First-principles data

crystal  symmetry  functional  remark  computed VBM–CBM gap [eV]  experimental value
As₂Se₂S  Pnma, No. 62  HSE06  -  1.05  As2Se2S (amorphous): optical gap = 1.94 eV
wurtzite lithium chloride  -  HSE06  -  7.35  LiCl (rock salt, Fm-3m): band gap = 9.4 eV (mostly low-temperature values)
LaTl2Bi2  Cmcm  HSE06  -  0.00  -
Na2Pt3Sb  R-3m  r²SCAN  -  0.00  -
Ba4Ti3O10  Fmm2  HSE06  -  3.87  -
Rh₂CrSn  I4/mmm, No. 139  r²SCAN  -  0.00  -
Cu₂GeTeS₂  Cc, No. 9  HSE06  -  0.47  -
AuBiSb  C2  HSE06  -  0.00  -
Tb2PdGe2  C2/m  r²SCAN+rVV10  4f levels left out  0.00  -
Cu2MgO4  I41/a  r²SCAN  -  0.92  -
Ca₁₆Mg₇ReBi₁₆  P1, No. 1  HSE06  -  0.60  -
CaPb₃Te₄  R3̄m, No. 166  r²SCAN  -  1.36  -